First-principles data

Sr2VMoO6 in Fm-3m, (111) surface by r2SCAN → E_surf 1.6 J m-2
Cr5O12 in P2_13 by r²SCAN+U → formation energy per atom -1.8 eV atom⁻¹; vs experiment: Cr5O12 (Pbcn): formation enthalpy = -1.7613 eV/atom (298 K)
OsAs4 in P2_1/c by r²SCAN+rVV10 → formation energy per atom -0.1 eV atom⁻¹
BaAlGe (0001) in P-6m2 by r2SCAN → E_surf 0.8 J m-2
In4Al3P7 in I-4m2 by r2SCAN → incompressibility 77 GPa
Ru3Sn4Sb3 in Im-3m by r²SCAN with spin-orbit coupling → E_inv (r2SCAN, negative for inverted bands) 0.60 eV
LiSc2O3 in P-3m1 by r2SCAN → formation energy per atom -3.2 eV atom⁻¹
MgTeBr in P2/m by r²SCAN+rVV10 → calculated Kane energy at the minimum direct band gap 0.07 eV
HgGa2Si6S2 in P-3m1 by TASK → calculated smallest vertical gap minus fundamental gap at the TASK level 0.12 eV
Ag5Zn4Al in R-3m by r2SCAN → mass density 8.82 g cm⁻³, ΔE vs. competing phases 23 meV/atom, E_coh per atom 2.41 eV atom⁻¹, density of states at the Fermi level 0.22 per eV per atom
SrNdGaGeO6 in P2_1 by r2SCAN (remark: 4f moments left out) → magnetization M 0.0 μB/atom
(NO)(B2F7) in P1 by r²SCAN+rVV10 → magnetization M 0.0 μB/atom
CaPo in Fm-3m, temperature: 300, bands: hse06, carriers: electrons, doping: 19 by AMSET without the carriers' screening of phonons (r²SCAN's bands fitted to HSE06's, with spin-orbit coupling) → n-type Seebeck coefficient S (10¹⁹ cm⁻³, 300 K, AMSET) -268 μV/K, peak n-type thermoelectric power factor S²σ at 300 K from AMSET 8.4 μW/(cm K²), AMSET power factor at 300 K and optimal electron doping along the most favourable axis 8.4 μW/(cm K²), n-type power factor anisotropy at 300 K (AMSET, best-axis peak over worst-axis value at the same doping) 1.0, maximum n-type thermoelectric figure of merit at 300 K for an assumed κL 0.21
Ba2Hf2Ge3O12 in P2_1 by HSE06 → calculated direct band gap 5.87 eV, calculated band-gap energy (incl. SOC) 5.87 eV
Cs8CdIn10 in P4/nnc by r2SCAN → formation energy per atom -0.3 eV atom⁻¹
MgHfTiZnAl4 in Pmm2 by r2SCAN → magnetization M 0.0 μB/atom
LaScTe3 in Pnma by r2SCAN → shear modulus of elasticity 24 GPa, E-modulus 61 GPa
Ta2O3Cl3 in Ibam by HSEsol → formation energy per atom -2.3 eV atom⁻¹
Ag3Ru4Te8SBr in P2_1 by r²SCAN+rVV10 with the gap of HSE06, with independent particles → k (film, λ = 365 nm) 2.33, Re(ñ) of the film at 365 nm 3.84
ReRu2Al3Ge2 in P4/mmm by r²SCAN, with independent particles → k (film, λ = 193 nm) 2.81, Re(ñ) of the film at 193 nm 2.58, thickness giving an optical density (OD) of 3 at a wavelength of 193 nm 36 nm
RaPo in Fm-3m, temperature: 600, bands: hse06, carriers: electrons, doping: 19 by phonons at Γ and the response to a field (r²SCAN+rVV10) → ε_static as supplied to AMSET 11.5, effective polar optical phonon energy ħω_po 13 meV
TaW3N (001) in P4/nmm by r2SCAN → E_surf 1.5 J m-2
Be4GeSiSe4 in R3m, temperature: 300, mass of: Si, mass: 20.0 by Boltzmann equation in r²SCAN, with Si's mass set to 20 → coherence fraction κC/(κP + κC) at 300 K from r2SCAN BTE calculations with one element's mass modified 0.28 %, relative weight of four-phonon processes in the scattering of heat-conducting phonons at 300 K after changing the mass of one atomic species (r2SCAN Boltzmann transport) 6.5 %, phonon MFP at 50% κL accumulation at 300 K from the r2SCAN BTE with the atomic mass of one element modified 117.0 nm, κph,a (300 K, r2SCAN BTE, modified mass for one atomic species) 58.53 W/m-K, b-axis lattice thermal conductivity at 300 K (BTE, r2SCAN) with the atomic mass of one element changed 58.53 W/m-K, κph ∥ c (300 K, phonon BTE, DFT-r2SCAN, modified mass for one element) 43.75 W/m-K
Ta4Nb2C5 in C2/m by r2SCAN → current spin polarisation (positive for majority spin) 0.00 %, min. plasma freq. over all directions 3.31 eV, largest principal plasma frequency 4.12 eV, resistivity–mean free path product 17.1 10⁻¹⁶ Ω m², minimum ρλ over the transport axes 14.6 10⁻¹⁶ Ω m², ρλ along the worst axis 22.8 10⁻¹⁶ Ω m²
NaC5AsO in R3m by r²SCAN+rVV10 → magnetization M 0.0 μB/atom
ordered In0.8Ga0.2N in P2_1 by r²SCAN with the gap of HSE06, with independent particles → k (film, λ = 193 nm) 1.25, Re(ñ) of the film at 193 nm 2.25
ZnAlSbSe in Pmn2_1 by r²SCAN+rVV10 → calculated Eg 1.2 eV
CaCu2Au3 in P6/mmm by PBEsol → shear modulus of elasticity 42 GPa, E-modulus 113 GPa
Mn2Co7Ge3 in I4/mmm by r2SCAN → maximum local magnetic moment 3.29 μ_B, μ0M 1.32 T, magnitude of the spin polarisation P at the Fermi energy 24 %, energy of the lowest non-ferromagnetic order relative to the ferromagnetic state 73 meV per magnetic atom
Tl2ZnSiTe4 (321) in I-42m by r2SCAN → E_surf 0.2 J m-2
KNbO2 in P6_3/mmc by r²SCAN+rVV10 → magnetization M 0.0 μB/atom
K2Ag2US4 in C2/m by an independent-particle absorption spectrum (r²SCAN, shifted to HSE06's gap) → calculated offset of the absorption edge above Eg 0.46 eV, birefringence value (Δn) at λ = 589 nm 0.254, n(589 nm) 2.34